| Crystal | Space group | Case | Functional | Remark | Result |
|---|---|---|---|---|---|
| In2Ga2SiO8 | C2/m | - | DFT (PBE) | - | calculated energy band gap 1.86 eV |
| ZrAl | P4/mmm | -0.8% uniaxial strain along [001] | DFT (r2SCAN) | - | average volume per atom 19.2 Å^3/atom |
| WHfSe<sub>4</sub> | Pmn2<sub>1</sub> | - | DFT-LDA | - | enthalpy of formation -0.76 eV atom⁻¹ |
| AlZrN2 | R-3m | - | PET-MAD-S 1.6 (machine-learned potential) | without LO-TO splitting | highest phonon wavenumber at q = 0 (without LO–TO splitting) 734 cm-1 |
| GaAl<sub>2</sub> | P-3m1 | +3% uniaxial strain along [0001], other dimensions held | PBEsol+SOC | - | density of electronic states g(E) within roughly 0.2 eV on either side of the Fermi level 0.390 states/eV per atom; average Fermi velocity 14.34 10⁵ m/s |
| WAu | Pm-3m | - | DFT (r2SCAN) | - | density of electronic states g(E) within roughly 0.2 eV on either side of the Fermi level 1.188 states/eV per atom; average Fermi velocity 3.750 10⁵ m/s |
| normal spinel Mg<sub>2</sub>SnO<sub>4</sub> | - | - | MACE-MPA-0 (machine-learned potential) | - | enthalpy of formation -2.38 eV atom⁻¹ |
| Cd5S4Se | I-4m2 | - | PET-MAD-S 1.6 (machine-learned potential) | - | average volume per atom 26.0 Å^3/atom |